First-principles data

cubic calcium metatantalate in Pm-3, cubic; r²SCAN; pressure derivative of the band gap 21.2 meV/GPa; theoretical V(dE_g/dV) -3.62 eV; theoretical direct-gap volume deformation potential a$_V$ -3.62 eV; K 171 GPa
tetragonal FePd$_6$Rh in P4/mmm, tetragonal; r²SCAN; magnetization M 0.8 Bohr magnetons per atom
tetragonal EuFrSb in P4/nmm, tetragonal; r²SCAN+rVV10; conduction-band effective mass 1.10 m_0
CaCu5-type Cu$_5$Eu; r²SCAN; logarithmic volume derivative of the magnetic moment 0.07; K 101 GPa
C2H10CeCl3O3 in P-1; r²SCAN+rVV10; hull distance 84 meV/atom; atomization energy per atom 4.01 eV atom⁻¹; volumetric mass density 2.42 g/cm³
tetragonal Ba$_3$EuI$_8$ in I4/mmm, tetragonal; r²SCAN+rVV10; magnetization M 0.6 Bohr magnetons per atom
triclinic C$_{10}$H$_{14}$CdN$_8$O$_2$ in P-1, triclinic; r²SCAN+rVV10; 11 component of the elastic stiffness tensor in Voigt notation 27.2 GPa; 12 component of the elastic stiffness tensor in Voigt notation 10.8 GPa; 13 component of the elastic stiffness tensor in Voigt notation 12.0 GPa; 22 component of the elastic stiffness tensor in Voigt notation 26.0 GPa; 23 component of the elastic stiffness tensor in Voigt notation 9.2 GPa; 33 component of the elastic stiffness tensor in Voigt notation 22.7 GPa
SrNi2Cu in R-3m; r²SCAN; G-modulus 33.4 GPa; Young's modulus E 87.3 GPa; Poisson's ratio (μ) 0.31; volumetric mass density 6.00 g/cm³; K 71.5 GPa; universal anisotropic index 5.4
orthorhombic Ca$_2$Cu$_2$Pt in Immm, orthorhombic; r²SCAN; reflectance (λ = 450 nm) 46 %; reflectance (λ = 550 nm) 44 %; reflectance (λ = 633 nm) 51 %; reflectance (λ = 650 nm) 52 %
monoclinic LaPmS$_4$Tl$_2$ in P2/m, monoclinic; r²SCAN+rVV10; La-site V$_{zz}$ 5.25 ×10²¹ V/m²; η$_Q$(La) 0.16; size of the La NMR quadrupolar coupling C$_Q$ 26.2 MHz; highest nuclear quadrupole resonance frequency of lanthanum 5.59 MHz
hexagonal Nb$_3$O$_6$Sn in P6$_3$/mcm, hexagonal; r²SCAN; DOS at the Fermi level 0.24 per eV per atom
cubic O$_6$RuSr$_2$Ta in Fm-3m, cubic; r²SCAN; plasma frequency 2.25 eV; square root of the mean-square Fermi velocity 2.82 ×10⁵ m/s; ρ·λ 28.9 ×10⁻¹⁶ Ω m²; current spin polarization -100 %